First-principles data

With one-shot HSE06 on r²SCAN+rVV10 orbitals and geometries, we obtain for a vacuum-separated HfO2 (100) slab containing 6 cation planes and constructed from the antipolar orthorhombic structure (space group Pbca) (indexed on a 10.0 × 5.2 × 5.0 Å cell, with 4 H2O taken up on each face per 26 Å² cell) (remark: this method missed its lab check; some molecules are loosely bound and turn easily; sensitive to the arrangement of H; the k-mesh can miss a band edge) an ionization energy (IE) from the bulk VBM to the mean vacuum level of the two faces of 8.71 eV.